formula	symmetry	functional	electron effective mass m* [m_0]
triclinic AlAgP2Se5S	P1	rVV10	0.20